Computed values

formula  space group  system  theory  remark  result
paratellurite (TeO2)  -  neutral hydrogen interstitial defect, O-rich case, periodic cell with 24 atoms  WC  doubtful: it includes the strain energy of another functional's geometry  defect formation enthalpy ΔHf 0.95 eV
copper oxide (CuO)  -  thin film exposing the (101) face, t ≈ 8 Å, outermost O atoms replaced with Se  LDA  -  workfunction 5.05 eV
tantalum carbide (TaC)  -  thin film exposing the (110) face, t ≈ 8 Å, outermost Ta atoms replaced with Hf  PBEsol  -  workfunction 3.23 eV
titanium oxide (TiO2)  Pnma  nitrogen dopant on an oxygen site (2-fold site), N doping level: 12.5%  r2SCAN  -  total magnetic moment per cell 1 μ_B; highest spin magnetic moment among all atomic sites 0.297 μ_B
Ga2AlNP2(100)  Imm2  film thickness 7.2 Å  HSE06@PBE  -  electron affinity 4.29 eV
ordered Sn0.5Ge0.5O2  P-421m  bismuth dopant on a tin site, substitution level 1/4  PBEsol  -  substitution energy 3.06 eV
W-Mo compound W5Mo2  C2/m  -  PBE  -  volume per atom 16.0 Å^3/atom
hexagonal La2O3  -  neutral oxygen monovacancy (4-fold site), La-rich case, periodic cell with 30 atoms  SevenNet-l3i5 (machine-learned potential)  -  defect formation enthalpy ΔHf 0.64 eV
ZnSiN2(11-20)  P3m1  film thickness 6.1 Å  PBEsol+D3(BJ)  -  electron affinity 4.11 eV
ordered Zr0.5Ti0.5O2(100)  Pmma  film thickness 9.7 Å  PBE  -  electron affinity 4.29 eV
ordered Sr0.5Ca0.5O  R-3m  nitrogen dopant on an oxygen site, substitution level 1/14  r2SCAN  doubtful  highest spin magnetic moment among all atomic sites 0.556 μ_B
CdZnPF(11-20)  P-6m2  film thickness 4.0 Å  PBEsol  -  electron affinity 3.80 eV
InSnPBr  R3m  neutral tin monovacancy, 28-atom supercell  PBEsol  -  average outward breathing displacement of the defect's nearest neighbours 0.225 Å; maximum host-atom displacement 0.227 Å
CsLiS  P63/mmc  (11-20) surface, 6.4 Å film  PBEsol  -  ionization potential (IP) 3.71 eV
GaAlPSb  P3m1  (11-20) surface, 6.2 Å film  PBE  -  mean nearest-neighbor separation 2.438 Å; separation of the film's two opposite outermost atomic planes 4.936 Å; minimum interatomic distance 2.331 Å
In2ScGaAl2N6  Cm  -  PBE  -  crystal density 5.072 g/cm³; mean nearest-neighbor separation 1.980 Å; lattice parameter a 12.27 Å; b-axis length 3.342 Å; cell length c 7.942 Å; angle β between the conventional lattice vectors a and c 104.1 °